Calculated properties

With LDA, we obtain for a (0001) film of ordered Hf0.25Ti0.75 (approx. thickness 9 Å, Al instead of the outermost Hf) a density of states within about 0.2 eV of the Fermi level of 1.627 states/eV per atom, a spin polarisation near the Fermi level of -1.01 % and a largest spin moment on one atom of 0.094 μB.
With PBEsol, we obtain for CrCdSTe (No. 156) a density of states within about 0.2 eV of the Fermi level of 0.559 states/eV per atom, a mean Fermi velocity of 3.458 10⁵ m/s, a spin polarisation near the Fermi level of 2.88 % and a largest spin moment on one atom of 2.989 μB.